Simulation summary

Task: estimate the LDA on r²SCAN+rVV10 geometries result for a slab model of the antipolar orthorhombic Pbca HfO2 (211) surface (free-standing, 4 cation layers) (indices in the a, b, c = 10.0, 5.2, 5.0 Å setting, adsorbate-free) (remark: not checked against measurements).
Answer: surface energy σ (mean of both faces) 1.5 J m-2, excess energy over the monoclinic bulk crystal (space group P21/c) 569.6 meV per cation, bulk energy of the parent phase with respect to monoclinic P21/c bulk 28.9 meV per cation and absolute vacuum-level difference between the two surfaces 0.00 eV